formula & symmetry & method & calculated band gap with spin-orbit coupling [eV] & experimental value \\
\hline
low-temperature phase manganese bismuthide & P63/mmc & r2SCAN meta-GGA & 0.00 & band gap = 0 eV (low-temperature phase, NiAs type, metallic, no gap) \\